{"compound": "Zn4Au3PdSr2", "space_group": "P-4m2", "method": "r²SCAN", "shear modulus [GPa]": 12.7, "Young's modulus [GPa]": 36.1, "Poisson ratio": 0.42, "density [g/cm³]": 9.05, "hydrostatic bulk modulus [GPa]": 75.9, "universal anisotropy index": 2.8}